Calculated properties

According to DFT-HSE06, a Ru2CoAl3(100) slab in No. 129 (8.3 Å thick film) (remark: doubtful: it includes the strain energy of another functional's geometry) has a surface energy γ of 2.56 J m⁻².
According to PET-OMAD-S (machine-learned potential), neutral interstitial Sb (Sb_i) in In3Al3As4Sb2 in No. 8 (36-atom supercell, referenced to the pure elements) has an E_form of 2.62 eV.
According to DFT-r2SCAN, the (100) surface of Pt8Sn in I4/mmm (8.4 Å film) has a surface energy γ of 2.01 J m⁻².
According to HSE12s, BaH4O2Br2 in No. 15 has a theoretical minimum vertical band gap of 5.774 eV.
At the vdW-DF2 level, HfTaZr in No. 156 shows an electronic density of states near the Fermi level (within about 0.4 eV) of 1.333 states/eV per atom.
According to DFT-HSE06, a BaCuPS4(100) slab in No. 82 (13.5 Å thick film) has a mean distance to the closest neighbouring atom of 2.233 Å, a separation of the film's two opposite outermost atomic planes of 11.87 Å and a shortest interatomic distance of 2.003 Å.
At the DFT-HSE06 level, a S-for-Se substitution (S_Se) (next to 3 In and 1 Mg) in MgMnIn4Se8 in No. 160 (1 out of 16) (remark: not the ground state) shows a total spin moment per cell of 9.999 μ_B and a maximum spin magnetic moment on a single atom of 4.583 μ_B.
According to r2SCAN+rVV10, Te substituting for Br (next to 5 Cs and 1 Rb) in Cs3RbBr4 in Cmmm (1 in 16) has a theoretical max. energy gap near EF of 2.707 eV and a theoretical occupied-unoccupied gap of 0.602 eV.
According to DFT-PBEsol, Cu4AlGa3Te8 in No. 5 has a heat of formation of -0.25 eV atom⁻¹.
At the MACE-MPA-0 (machine-learned potential) level, MoNiB2 in No. 62 shows a Voigt–Reuss–Hill shear modulus of 117.0 GPa, a Hill Young's modulus EH of 305.2 GPa, a Poisson's ratio (Voigt–Reuss–Hill average) of 0.304, an isotropic aggregate VP of 7.208 km/s, a transverse elastic wave velocity in the polycrystal of 3.825 km/s and a θD from the mean sound velocity of 608.5 K.
According to rev-vdW-DF2, a Zr-for-Hf substitution (Zr_Hf) (site 1 of 2) in Hf2TiNbSi8 in No. 6 (1 out of 4) has an electronic density of states near the Fermi level (within about 0.4 eV) of 0.365 states/eV per atom.
According to DFT (LDA), Pd4NiPt4 in No. 139 has an electronic density of states near the Fermi level (within about 0.4 eV) of 1.650 states/eV per atom, a spin polarization ratio near the Fermi energy of -11.18 % and a maximum spin magnetic moment on a single atom of 0.605 μ_B.
According to DFT-r2SCAN, an Y2Hf2Ir3(10-11) slab in No. 166 (3.9 Å thick film) has an electronic density of states near the Fermi level (within about 0.2 eV) of 0.856 states/eV per atom.
According to vdW-DF3-opt2, a ZrPdNiSn(110) slab in No. 216 (9.1 Å thick film) (remark: doubtful: it includes the strain energy of another functional's geometry) has a surface energy γ of 1.57 J m⁻².
According to DD-r2SCANH, a Li-for-Mg substitution (Li_Mg) in Ca2MgS3 in No. 164 (1 out of 4) has a theoretical occupied-unoccupied gap of 0.000 eV.
At the DFT-r2SCAN level, Rh6NiPt in Cmmm shows a crystallographic density Dx of 13.26 g/cm3, a mean distance to the closest neighbouring atom of 2.651 Å, a unit cell dimension a of 5.363 Å, a length of lattice vector b of 7.580 Å, a c-axis length of 5.367 Å and a mean interatomic distance between nickel and its 12 nearest neighbouring atoms of 2.672 Å.
According to BLYP, Ti4IrCo in No. 123 (remark: doubtful: it includes the strain energy of another functional's geometry) has a heat of formation of -0.52 eV atom⁻¹.
According to DFT-PBEsol, a neutral Ga vacancy (site 5 of 7) in Ga7NP2As4 in P1 (28-atom cell, from the pure elements) has an E_form of 3.68 eV.
According to rVV10, an isolated sheet of Ti2TeSe6 in No. 12 (1-layer slab) has a theoretical minimum vertical band gap of 0.336 eV.
According to DFT-r2SCAN, the (001) surface of RhCo4 in I4/mmm (8.7 Å film) has an E_vac − EF of 4.24 eV.
At the DFT-PBEsol level, a Fe-for-Ni substitution (Fe_Ni) in CoNiCuAl3 in No. 99 (1 out of 4) shows a substitution energy of 0.59 eV.
According to SevenNet-l3i5 (machine-learned potential), V8Ga4BC3 in No. 160 has an elastic stiffness c44 of 49.19 GPa, a maximum zone-centre vibrational frequency of the computational cell of 704.7 cm⁻¹, an E_mix (ref. V2GaC and V2GaB, both R3m) of -0.478 meV atom⁻¹, a Poisson's ratio (Voigt–Reuss–Hill average) of 0.354, an isotropic aggregate VP of 5.969 km/s and a transverse elastic wave velocity in the polycrystal of 2.838 km/s.
At the DFT-HSE06 level, a Pd-for-Pt substitution (Pd_Pt) (next to 8 Pt and 4 V) in V2Pt3 in No. 139 (1 out of 15) shows an electronic density of states near the Fermi level (within about 0.4 eV) of 0.512 states/eV per atom.
At the r2SCAN-L level, TiHf5C5N in P2/m shows an electronic density of states near the Fermi level (within about 0.4 eV) of 0.160 states/eV per atom.
According to DFT (LDA), ordered Zr0.375Ti0.625N in No. 22 has an electronic density of states near the Fermi level (within about 0.4 eV) of 0.425 states/eV per atom.
According to TM, an Ag-for-In substitution (Ag_In) (site 1 of 2) in Au4In3Sb in No. 139 (1 out of 12) (remark: doubtful: it includes the strain energy of another functional's geometry) has a substitution energy of 0.77 eV.
At the DFT-HSE06 level, a (001) thin film of TaPt2 (film thickness ca. 8 Å, Miller–Bravais indices {11-20} in the hexagonal parent, Nb substitution at the outermost Ta positions) shows an E_vac − EF of 3.84 eV.
According to MACE-MPA-0 (machine-learned potential), CaBiO3 in No. 148 has a heat of formation of -1.98 eV atom⁻¹.
As measured, GeS2 (phase not stated) has a band gap of 3.4 eV. According to rev-vdW-DF2, GeS2 in No. 43 has a theoretical max. energy gap near EF of 2.360 eV and a theoretical occupied-unoccupied gap of 2.360 eV.
According to DFT-PBEsol, a Nb2V2C3(001) slab in No. 12 (10.0 Å thick film) has an E_vac − EF of 3.85 eV.
According to BEEF-vdW, a Bi-for-Se substitution (Bi_Se) (site 1 of 4) in HfSeTe in No. 156 (1 out of 16) has an electronic density of states near the Fermi level (within about 0.4 eV) of 0.253 states/eV per atom.
According to EAM (force field), an Ag5Al4(110) slab in No. 139 (12.3 Å thick film) has a surface energy γ of 0.98 J m⁻².